First-principles data

abstraction reaction H + Sb(N(CH₃)₂)3 → Sb(CH₃NCH₂)(N(CH₃)₂)2 + H₂ (gas phase) | ωB97X-D3(BJ) | Hirshfeld charge q(Sb) in the first product 0.47 e | r(H-H) for the newly formed bond in product 2 0.76 Å | H–H Mayer bond order (newly formed bond, second product) 1.00